1. Ti4Nb3Bi (P4/mmm): r²SCAN electric field gradient V_zz at Ti -2.16 ×10²¹ V/m², η_Q(Ti) 0.78, size of the Ti NMR quadrupolar coupling C_Q 12.9 MHz, highest Ti NQR frequency 2.59 MHz, electric field gradient V_zz at Bi -0.35 ×10²¹ V/m², η_Q(Bi) 0.00
2. Sr3GaRhO6 (R-3c): r²SCAN 2p-projected electron count per O site in the occupied bands 5.1, occupied O 2p band center relative to the valence band maximum -3.14 eV